Simulation summary

crystal, space group, theory, DOS at EF [per eV per atom]
BaNi2Si2, P4/nmm, r2SCAN, 0.47